Task: estimate the r2SCAN+U result for MnFe2O5 (Cc).
Answer: formation energy -1.73 eV per atom

Q: What does r2SCAN give for Tl2AgICl2 (Cmmm)?
A: The formation energy is -0.86 eV per atom.

Task: estimate the r2SCAN result for Zr12O23 (P1).
Answer: formation energy -3.66 eV per atom

Task: estimate the r2SCAN result for CeHf7O16 (P-1).
Answer: formation energy -3.76 eV per atom

Task: estimate the r2SCAN result for La3AgIn2S8 (I-42d).
Answer: formation energy -1.61 eV per atom

Task: estimate the HSE06 result for Zn2AlTaN4 (Pm).
Answer: formation energy -0.67 eV per atom

Q: What does r2SCAN+rVV10 give for Ag4Hg3ZnAu4O16 (P-4)?
A: The formation energy is -0.34 eV per atom.

Task: estimate the r2SCAN result for HfTiB4 (Immm).
Answer: formation energy -1.07 eV per atom